gas-phase reaction Ru(C6H6) + C6H5OH → RuH(OC6H5)(C6H6), second reactant: a molecular model of a phenolic hydroxyl; surface modeled: an oxidised carbon mask, or a resist | ωB97X-D3(BJ) | Hirshfeld charge on Ru in the product 0.37 e
gas-phase CH4 activation by Ru(CO)4 through oxidative addition to yield RuH(CH3)(CO)4 | ωB97X-D3(BJ) | Hirshfeld charge on Ru in the product 0.24 e
the gas-phase addition RuOF4 + BH3 → RuH(BH2O)F4 | ωB97X-V (remark: spin-contaminated; a species has a lower, rearranged form) | Hirshfeld charge on Ru in the product 0.82 e | Hirshfeld charge on B in the product 0.25 e
gas-phase SiH2Cl2 activation by Ru(C6H6) through oxidative addition to yield RuH(SiHCl2)(C6H6) | ωB97X-D3(BJ) | Hirshfeld charge on Ru in the product 0.17 e
gas-phase oxidative addition Ru(PhEt) + NH3 → RuH(PhEt)(NH2), PhEt: ethylbenzene | ωB97X-D3(BJ) | Hirshfeld charge on Ru in the product 0.30 e
gas-phase SiH2Cl2 activation by Ru(CH2CHCHCH2)(CO)2 through oxidative addition to yield Ru(CH2CHCHCH2)(SiH2Cl)Cl(CO)2 | ωB97X-D3(BJ) | Hirshfeld charge on Ru in the product 0.29 e
the gas-phase addition RuO4 + HCHO → RuO2(HCOO)(OH) | ωB97X-D3(BJ) | Hirshfeld charge on Ru in the product 0.90 e | Hirshfeld charge on C in the product 0.18 e
gas-phase oxidative addition Ru(chd)(CO)2 + HCl → RuH(chd)Cl(CO)2, chd: 1,3-cyclohexadiene | ωB97X-D3(BJ) (remark: the path may end in a higher isomer of the product) | Hirshfeld charge on Ru in the product 0.31 e